{"formula": "Zr3SiO8", "sg": "P4/mmm", "case": "on the lattice of Zr3TiO8", "xc": "HSEsol", "theoretical direct gap E_g,dir [eV]": 1.764}